DFT results

formula, symmetry, case, method, result
ScMnC2, P4/nmm, -, WC, density of states within about 0.2 eV of the Fermi level 0.574 states/eV per atom; spin polarisation near the Fermi level 8.87 %; largest spin moment on one atom 0.999 μB
Nb10PdPt, No. 12, -, PET-OMAD-S (machine-learned potential), formation energy -0.2 eV/atom
Pd9AgBi2, P4/mmm, at 2 GPa, PET-MAD-S 1.6 (machine-learned potential), volume 16 Å³/atom
CuZnGaSe3, No. 8, "Cm ordering, 57% unlike pairs", DFT (PBEsol), energy relative to the Cm order with 71% unlike pairs 25.95 meV/atom